Calculated properties

- trigonal Zr4Sn2CN (P-3m1, no. 164): PET-OMat-S (machine-learned potential) shear modulus (Hill average) 70.64 GPa, Young's modulus (Hill average) 179.2 GPa, elastic constant C11 208.2 GPa, elastic constant C12 88.88 GPa, elastic constant C13 83.72 GPa, elastic constant C33 234.4 GPa
- ScAlGaN3 (P3m1): DFT (PBEsol) (remark: without LO-TO splitting) highest zone-center phonon 701 cm-1
- monoclinic SnSi2O6 (C2, no. 5), +2% uniaxial strain along [100]: HSE06@PBE theoretical smallest direct gap 5.584 eV
- Ba2SrTi3O9 (Pmm2): rigid-ion Morse (force field) (remark: doubtful; without LO-TO splitting) highest zone-center phonon 698 cm-1
- Sn4SeS7, sheet: DFT (PBEsol) (remark: doubtful) ionization potential 6.52 eV
- orthorhombic InGaSTe (Fmmm, no. 69), at 4 GPa: DFT (r2SCAN) (remark: doubtful: the k-mesh, or the interpolation on it, may be too coarse) lattice constant a 6.861 Å, lattice constant b 10.27 Å, lattice constant c 11.05 Å, density 5.874 g/cm³, mean distance to the nearest neighbour 2.734 Å, shortest distance from Ga to its first shell of neighbours 3.151 Å
- hexagonal ZnSnO2 (P-6m2, no. 187): rev-vdW-DF2 density of states within about 0.2 eV of the Fermi level 0.155 states/eV per atom
- monoclinic GaAl3N4 (Pm, no. 6), Pm order with 38% unlike pairs: PET-OMat-S (machine-learned potential) formation energy -1.23 eV/atom
- monoclinic Y2AlBN4 (Pm, no. 6): GW (G₀W₀@PBE) theoretical smallest direct gap 1.294 eV
- magnesium iodide, sheet, +1.6% uniaxial strain in its plane, at right angles to a shortest lattice vector, other dimensions held: vdW-DF-cx energy relative to the unstrained cell 1.353 meV/atom, uniaxial stress, positive in tension 0.513 N/m
- cubic Ba2HfTiO6 (Fm-3m, no. 225): MACE-MPA-0 (machine-learned potential) volume 14.0 Å³/atom
- tetragonal KNiPS4 (P42/mnm, no. 136), +1% biaxial strain in the (001) plane: DFT (r2SCAN) strain normal to the (001) plane -0.724 %